Computed values

α-GeTe by r2SCAN, Reuss's bound, as under hydrostatic pressure -> bulk modulus B0 28 GPa [observed: bulk modulus = 49.9 GPa]